When a V2AlC (0001) [P6_3/mmc]/V3Si (100) [Pm-3n] stack is calculated with r2SCAN+rVV10, the W_sep is 4.92 J m-2, the shortest interatomic distance across the interface is 2.41 Å and the ΔΦ (V2AlC relative to V3Si) is 0.452 eV. We ran r2SCAN+rVV10 with HSE06 band edges on 1L ZrSe3 in contact with IrO2 (110) (remark: the sheet didn't stay whole; this method failed a lab check: a barrier's change between two contacts, against spectra) and found that its n-type barrier height is 0.391 eV and its p-type barrier height is 0.833 eV. When 1L Bi2Te3 in contact with Au (100) is calculated with r2SCAN+rVV10, the unrelaxed work of separation W_sep is 0.862 J m-2, the equilibrium interlayer distance deq is 2.54 Å, the WF of the contact is 5.18 eV and the vacuum level (VL) shift due to the added sheet is -0.686 eV. When the a-Mg0.6Zr0.4O1.4–GaN interface is calculated with r2SCAN meta-GGA (remark: a learned potential made the glass), the insulator density is 4.09 g/cc and the electronic dielectric constant of the gate insulator is 3.58. We ran r2SCAN+rVV10 with HSE06 band edges on Ag (110) [Fm-3m]/Cu3NbS4 (110) [P-43m], fit 3 (remark: this method failed a lab check: a barrier's change between two metals on one substrate) and found that its n-type barrier height is 1.06 eV and its p-type barrier height is 1.52 eV. We ran r2SCAN+rVV10 on P21/m HfTe3(10-1) on F-43m BN(110) and found that its shortest interatomic distance across the interface is 3.05 Å and its interface dipole is 0.0442 eV. When hexagonal Hf4GaC2 [P6_3/mmc] is calculated with r2SCAN meta-GGA, the calculated density is 11.79 g/cc, the formation energy with respect to competing phases is 74 meV/atom, the cohesive energy is 7.01 eV atom⁻¹ and the DOS at the Fermi level is 0.30 per eV per atom. We ran r2SCAN+rVV10 on a Ti5Si3 (0001) [P6_3/mcm]/Cu3PSe4 (010) [Pmn2_1] stack and found that its shortest interatomic distance across the interface is 2.36 Å and its interface dipole is -1.97 eV.